DFT results

Compound & Case & Theory & Remark & Initial-state chemical shift of the O 1s binding energy from its mean in the defect-free film [eV] & O 1s binding energy shift in the initial-state approximation, relative to the same atom without the defect [eV] \\
\hline
amorphous InGaZnO4 with a low mass density of 4.75 g cm⁻³ & O atom (bonded to 2 In and 2 Zn; 2.84 Å from the defect) at an O vacancy holding two H (charge +2; as one H on metal and a hydroxyl; the missing O was bonded to 1 In and 3 Zn; nearest metals Zn at 1.9 Å, In at 1.9 Å, Zn at 2.0 Å, Zn at 3.1 Å and Zn at 3.2 Å) & DFT-r2SCAN & not checked against measurements; a learned potential made the glass; without the cell's charged background, about 0.2 eV higher per unit of positive charge; with the core hole its sign may differ & 0.55 & 0.45 \\